Computed values

| crystal | symmetry | case | method | remark | result |
|---|---|---|---|---|---|
| the reaction Si2Cl6* → 2 SiCl3* on Co/Si-terminated CoSi(100) precovered with 2.6 Me-amd per nm² | - | 1.56 nm² cell, Me-amd: N,N'-dimethylacetamidinate | rev-vdW-DF2 | this method missed its lab check on clean surfaces' barriers; the barrier may be too high, as the path starts above the reactants' lowest state; the barrier may be too low, as DFT didn't follow the whole path | activation barrier from the adsorbed reactant 1.34 eV; energy of the transition state relative to the gas-phase reactant 0.00 eV |
| Si3H8/WSi2(112) adsorption system (tetragonal phase, Si-terminated, 14.5 Si/nm² preadsorbed) | - | 1.24 nm² cell | r²SCAN+rVV10//rev-vdW-DF2 | the same calculation in rev-vdW-DF2 missed its lab check on clean surfaces; the surface itself rearranges; the layer rearranges into a lower form than its reference; an adsorbed state may be short-lived; the search may have missed a lower arrangement of the layer | adsorption energy (negative if bound) -0.80 eV; change in adsorption energy from the clean surface (positive if weaker) -0.28 eV |
| Si (elemental silicon) | - | defect pair of Sn at a substitutional site and an interstitial Co atom, charge +1, spin 1, about C2v symmetry, nucleus: Si with 4 Si at 2.35 to 2.36 Å, 4.48 Å from the atom with the most spin, mean of 2 alike | DD-PBE0 on HSE06 geometries | the isotropic part lacks core polarization | isotropic ²⁹Si hyperfine coupling a -3.52 MHz; axial ²⁹Si hyperfine coupling b (A∥ = a + 2b) -0.66 MHz |
| amorphous silicon nitride with excess silicon and 13 at.% incorporated H (SiN:H, simulated as Si52N56H16) | - | reaction Si-H + HBr → Si-Br + H2 of one molecule with one Si-H bond, at one 1.48 Å bond picked as typical, with the attacked Si bonded to 1 H, 2 N and 1 Si, and the leaving H to 1 Si | transition-state theory on r²SCAN+rVV10 | not checked against measurements; the glass is a bond-switching model; other bonds change too; may be several orders of magnitude too high; the highest of 3 saddles; the molecule is no longer intact at the start; rough, as the saddle's unstable mode wasn't resolved; a higher saddle may lie on the way; no tunnelling or back reaction | log10 of the rate constant in s⁻¹ (once the molecule is beside the bond, 25 °C) -19.2 |
| H-covered GaN(000-1) | - | reaction SiH2(g) + H* → SiH3* (insertion in a surface bond) at a surface N atom, H on three top atoms in four, 1.05 nm² cell | r²SCAN+rVV10 | - | length of the new Si-N bond in the product 1.74 Å; length of the new Si-H bond in the product 1.49 Å |
| InAs(001)-β2(2×4), clean | - | reaction H2O(g) → OH* + H* (dissociative adsorption; OH goes to the In atom and H to the As atom) at a threefold atom at the trench's edge and the dimer atom that it bears (bare In and bare As), 2.96 nm² cell | r²SCAN+rVV10 | - | O-In distance at the transition state (a bond that the reaction forms) 2.11 Å; H-As distance at the transition state (a bond that the reaction forms) 1.64 Å; O-H distance at the transition state (a bond that the reaction breaks) 1.55 Å; lower bound on the transition state's imaginary frequency 784 cm-1 |
| one Ni atom adsorbed on the W(110) slab with an applied equibiaxial tensile strain of 1.5% | - | - | transition-state theory on PBEsol with r²SCAN+rVV10's prefactor | not checked against measurements | rate per path of hopping in the easiest direction (25 °C) 2900 s⁻¹; rate per path of hopping in the easiest direction (100 °C) 150000 s⁻¹; rate per path of hopping in the easiest direction (250 °C) 1.3e+07 s⁻¹; rate per path of hopping in the easiest direction (400 °C) 1.5e+08 s⁻¹ |
| AlN (aluminium nitride) | - | defect pair of Si replacing Al and Zr replacing Al, charge 0, spin 1, about C1 symmetry, nucleus: Al with 4 N at 1.89 to 1.94 Å, 2.8 Å from the atom with the most spin | DD-PBE0 on HSE06 geometries | - | quadrupole coupling eQVzz/h of ²⁷Al 3.74 MHz; net spin on the atom (in its Voronoi cell) 0.121 electrons |
| ZrO2 (zirconium(IV) oxide) | P2_1/c | baddeleyite structure, axes a < b < c, β = 99°, in shear on (110) along [001], other stresses relaxed | DFT (PBEsol) | the same calculation in r2SCAN missed its lab check; the crystal gives way abruptly | ideal shear strength (first peak of the true stress) 11.4 GPa |
| (N2)_i in amorphous In–Ga–Zn–O (In:Ga:Zn = 1:1:4) | - | - | HSE06 (relaxed in HSE06) | a learned potential made the glass; not checked against measurements; a lower hop is often missed; one hop doesn't show how mobile it is | standard deviation over sites beside voids of the lowest single-hop barrier (charge 0, N2 moves to another place) 0.63 eV |
| C (carbon) | Fd-3m | defect pair of Sn at a substitutional site and a C vacancy, net spin 1 μB at charge +1 and 2 μB at charge 0 | DD-r²SCAN | - | transition level above valence band (+1/0) 0.71 eV; transition level below conduction band (+1/0) 4.87 eV |
| theta-aluminum(III) oxide | - | missing Al atom, on the Al site with 4 O neighbours at a mean 1.77 Å, net spin 2 μB at charge +1 and 3 μB at charge 0 | DD-r²SCAN | the spin is unsure; such values missed their lab check | vertical photoionization energy (electron release from charge 0) 8.59 eV; vertical emission energy if radiative (hole capture at charge 0) 0.06 eV |
| uncovered Co(0001) surface | - | reaction O2 → O* + O* (dissociative adsorption), 0.84 nm² cell | r²SCAN+rVV10 | - | zero-point correction to the adsorption energy before reaction 0.03 eV; zero-point correction to the reaction energy (from the separated reactants to the product) 0.06 eV |
| α-cristobalite SiO2(101) with 4.9 single silanols per nm² | - | reaction O-SiH2(NEt2)* + N2H4 → O-SiH2(NHNH2)* + HNEt2 (co-reactant's ligand exchange; following O-H* + SiH2(NEt2)2 → O-SiH2(NEt2)* + HNEt2; the grafted Si is bonded to one O of the surface), 1.63 nm² cell | transition-state theory on rev-vdW-DF2//r²SCAN+rVV10 | r2SCAN+rVV10 missed its lab check on barriers; a higher saddle may lie on the way; the products lie above the transition state | log10 of the rate constant of crossing the barrier in s⁻¹ (from the adsorbed state, 300 °C) 5.2; log10 of the rate constant of crossing the barrier in s⁻¹ (from the adsorbed state, 400 °C) 6.1 |
| substitutional Pd on one Si site 1.5 Å below the Si-terminated IrSi(011) surface | - | axes b < a < c | rev-vdW-DF2 | a whole plane shifted sideways, so it may depend on the slab's size | height of Pd above the clean surface's top atoms -1.61 Å; displacement of Pd from the lattice site 0.36 Å; distance from Pd to the nearest Si 2.48 Å; distance from Pd to the nearest Ir 2.60 Å; Bader charge of Pd -0.16 e; largest displacement of a host atom 0.51 Å |
| detachment of the C(CHCH3)CHCHCHCH ring from Ir(cyclo[C(CHCH3)CHCHCHCH])* on Ir(211), with both the ring and Ir remaining adsorbed | - | - | harmonic transition-state theory on rev-vdW-DF2 | this method missed its lab check on barriers; an adsorbate's ring lies on the surface, and has nearly left its metal; the saddle has no imaginary mode on a rigid slab | log10 of the forward rate constant in s⁻¹ (200 °C) 2.6; log10 of the forward rate constant in s⁻¹ (300 °C) 4.4; log10 of the forward rate constant in s⁻¹ (400 °C) 5.7 |